{"formula": "gas-phase dissociation NMe → N + CH3", "xc": "B2GP-PLYP-D3(BJ)//ωB97X-D3(BJ)", "remark": "not checked against measurements", "bond cleavage energy at 0 K [eV]": 3.07}
{"formula": "OH-terminated 4H-SiC(0001) (one OH per surface Si atom)", "case": "surface O atom (bonded to H and Si, and to O of the adsorbate; donating an H bond to O; level with the adsorbate-free surface's top heavy atom) beside adsorbed atomic O, coverage = 1.02/nm2", "xc": "HSE06 ΔSCF on r2SCAN+rVV10 geometries", "remark": "an idealized termination; at best metastable, as a reacted form is lower; less sure, as electrons probably drifted into a level that the hole pulls down", "O 1s core-level binding energy (CLBE, from the surface's pre-adsorption vacuum level, aligned to one measured peak) [eV]": 539.40}
{"formula": "free pair of neutral boron and lanthanum atoms", "case": "lowest electronic state found, classical scattering, repulsive part of the potential, B projectile on a stationary La target, lab-frame energy", "xc": "scalar-relativistic r2SCAN", "remark": "not checked against measurements", "stopping cross section due to elastic nuclear collisions at 108 eV [eV Å²]": 40.8, "stopping cross section due to elastic nuclear collisions at 323 eV [eV Å²]": 68.2, "stopping cross section due to elastic nuclear collisions at 1078 eV [eV Å²]": 105, "stopping cross section due to elastic nuclear collisions at 3233 eV [eV Å²]": 134}
{"formula": "adsorbate-free MgO(100)", "case": "etch step *MgBr + HBr(g) → *MgBr-Br + H (on 1 O) (HBr splitting its H-Br bond; once the site has reacted with 1 HBr), 1.41 nm² surface cell", "xc": "HSE06-D3(BJ)//r2SCAN+rVV10", "remark": "not checked against measurements; a barrierless path may exist; a lower path may exist; the product isn't quite the equation's", "back-reaction barrier from an intermediate [eV]": 0.99}